Computed values

DFT-r2SCAN predicts that monoclinic CoOsAs4 (C2/m) has a ΔH_f of -0.26 eV atom⁻¹.

DFT-PBE predicts that tetragonal CuFeSe2 (P-42m) has a ΔH_f of -0.24 eV atom⁻¹.

r2SCAN+rVV10 predicts that tetragonal K2NaGdCl6 (I4/m) has a ΔH_f of -2.43 eV atom⁻¹.

DFT-r2SCAN gives orthorhombic LuNiGa (Imm2) a ΔH_f of -0.63 eV atom⁻¹.

DFT-r2SCAN predicts that Th3Mn2Co2Si4 (I4mm) has a ΔH_f of -0.64 eV atom⁻¹.

DFT-PBE gives tetragonal Ta2OsIrGe2 (P-4m2) a ΔH_f of -0.34 eV atom⁻¹.

DFT-r2SCAN gives monoclinic KN3 (P2/m) a ΔH_f of -0.17 eV atom⁻¹. Experimentally, KN3 (I4/mcm) has a formation enthalpy of -0.00363 eV/atom (298 K).

DFT-PBE predicts that tetragonal LuB2C2 (P4/mbm) has a ΔH_f of -0.39 eV atom⁻¹.

DFT-r2SCAN gives hexagonal Dy(OH)3 (P6_3/m) a ΔH_f of -2.00 eV atom⁻¹.

DFT-r2SCAN gives tetragonal Li2CdSiO4 (I-42m) a ΔH_f of -2.38 eV atom⁻¹.

DFT-HSE06 predicts that orthorhombic Rb2TlInH4 (Pmmn) has a ΔH_f of -0.11 eV atom⁻¹.

DFT-PBE predicts that LuAu4 (I4/m) has a ΔH_f of -0.58 eV atom⁻¹.

DFT-r2SCAN gives rhombohedral SrPbLu2O6 (R3) a ΔH_f of -2.85 eV atom⁻¹.

DFT-r2SCAN gives ScMgB (P63/mmc) (no spin) a ΔH_f of -0.45 eV atom⁻¹.

DFT-PBE predicts that monoclinic Bi2Hg3S2Cl8 (C2/m) has a ΔH_f of -0.76 eV atom⁻¹.

r2SCANh gives monoclinic KNa(NO3)2 (Pc) a ΔH_f of -0.99 eV atom⁻¹.

DFT-PBE gives triclinic Cs3BO3 (P-1) (without spin polarization) a ΔH_f of -1.84 eV atom⁻¹.

r2SCAN+rVV10 gives orthorhombic SrCr2O4 (Pmmn) a ΔH_f of -2.73 eV atom⁻¹.

DFT-r2SCAN gives Ca3AlN3 (Cmcm) (no spin) a ΔH_f of -1.11 eV atom⁻¹.

optB86b-vdW gives W2SeSI2 (Imm2) a ΔH_f of -0.38 eV atom⁻¹.

r2SCAN+U gives monoclinic FeReO5 (C2/c) a ΔH_f of -1.67 eV atom⁻¹.

DFT-PBE predicts that trigonal Hf2ZrS6 (P-31m) has a ΔH_f of -1.57 eV atom⁻¹.

DFT-r2SCAN predicts that hexagonal ThIrAl (P-62m) has a ΔH_f of -1.02 eV atom⁻¹.

DFT-r2SCAN predicts that PtCu2Te (F-43m) (no spin) has a ΔH_f of 0.20 eV atom⁻¹.